DFT results

Compound & System & Method & Remark & Result \\
\hline
Y$_{2}$O$_{3}$ glass & reaction Y-O + NH3 → Y-NH2 + H-O of one molecule with one Y-O bond, mean over 3 typical bonds & rev-vdW-DF2 on r²SCAN+rVV10 geometries & barely checked against measurements; a learned potential made the glass; probably about 0.2 eV too low, to judge by coupled cluster on molecules; the search is unsure in glasses with a metal; many such bonds gave no path; at some sites the attacked bond doesn't fully break; at some sites it includes a lasting rearrangement of the glass & transition-state energy (relative to the free gas and the empty glass) 1.78 eV \\
Y$_{2}$Si$_{2}$O$_{7}$ glass & reaction Y-O + NH3 → Y-NH2 + H-O of one molecule with one Y-O bond, at one 2.39 Å bond picked for a low transition state, with the attacked Y bonded to 8 O, and the leaving O to 1 Si and 2 Y at angles of 92° and 112° to the bond & PBE0-D3(BJ) on r²SCAN+rVV10 geometries & barely checked against measurements; a learned potential made the glass; other bonds change too; probably about 0.2 eV too low, to judge by coupled cluster on molecules; the search is unsure in glasses with a metal & transition-state energy (relative to the free gas and the empty glass) 0.15 eV; activation barrier (from the molecule's lowest state beside the bond) 0.53 eV \\